Within DFT-PBEsol, a (001) film of Ti2Rh3 (about 8 Å thick, with Ni for the outermost Rh) is found to have a workfunction of 5.04 eV. Within WC, a (100) slab of beta-TiCu$_3$ (4.3 Å slab) (remark: doubtful: it includes the strain energy of another functional's geometry) is found to have a surface energy σ of 2.10 J/m2. A neutral missing Nb atom (17-fold site) in hexagonal Nb$_5$BGe$_3$ in P6$_3$/mcm, no. 193 (36-atom simulation cell) was studied in AM05, where its near-Fermi-level density of states (DOS, window half-width ≈ 0.4 eV) equals 0.472 states/eV per atom. Within SG4, P on the O site (site 4 of 4) in tetragonal Ba$_2$V$_5$O$_9$ in P4/mmm, no. 123 (site fraction 1/18) is found to have a near-Fermi-level density of states (DOS, window half-width ≈ 0.4 eV) of 0.415 states/eV per atom. A (100) slab of monoclinic Sc$_5$NO$_5$ in C2/m, no. 12 (14.0 Å slab) was studied in DFT-r2SCAN, where its near-Fermi-level density of states (DOS, window half-width ≈ 0.2 eV) equals 0.373 states/eV per atom. Within DFT-r2SCAN, tetragonal LuCu$_2$O$_4$ in I4$_1$/a, no. 88 is found to have a near-Fermi-level density of states (DOS, window half-width ≈ 0.4 eV) of 0.245 states/eV per atom, a DOS spin polarization near E$_F$ of 88.51 % and a max. atomic spin moment m$_s$ of 0.321 Bohr magnetons. Within SCAN, Cd on the Ge site (5-fold site) in post-titanite CaGe$_2$O$_5$ (site fraction 1/8) (remark: doubtful: it includes the strain energy of another functional's geometry) is found to have a substitution energy of 5.36 eV. Within DFT-PBEsol, a (100) film of Co2Ge (about 7 Å thick, with Ir for the outermost Co) is found to have a net magnetic moment μ of 0.55 Bohr magnetons per atom. Within DFT-PBEsol, the (001) surface of Y2HfO5 in Cmcm (10.8 Å film) is found to have an EA of 1.29 eV. tetragonal Sc$_6$Ir$_3$RhSn$_2$ in I4mm, no. 107 was studied in SevenNet-0 (machine-learned potential), where its v$_t$ (polycrystal) equals 1.715 km s⁻¹ and its Debye characteristic temperature from elastic data equals 216.4 K. Within DFT-PBEsol, Ca2AlSi in Amm2 is found to have a ΔH$_f$ of -0.43 eV atom⁻¹. A (100) slab of monoclinic Pt$_3$Au$_2$Cu$_4$ in C2/m, no. 12 (4.0 Å slab) was studied in DFT-r2SCAN, where its near-Fermi-level density of states (DOS, window half-width ≈ 0.2 eV) equals 0.539 states/eV per atom.